When bis(cyclopentadienyl)cobalt adsorbed on a full inhibitor layer of acetic acid (bound by AcOH + OH* → C2H3O2* + H2O; 3.4 per nm²) on amorphous SiO2 with 4.1×10¹⁴ OH/cm² (1.45 nm² cell, gas at 10 Pa) is calculated with transition-state theory on HSE06-D3(BJ)//r2SCAN+rVV10 (remark: not checked against measurements; one patch of a glass that a learned potential made; the slab has a lower form; with estimated vibrations), the log10 of the fractional coverage of physisorbed or chemisorbed intact molecules in equilibrium with the gas at 250 °C, not counting reactions is -6.9.